We ran PET-OMAD-S (machine-learned potential) on CaMg2AsBi (P3m1) and found that its lowest zone-centre optic mode frequency (negative when imaginary) is 82.12 cm^-1.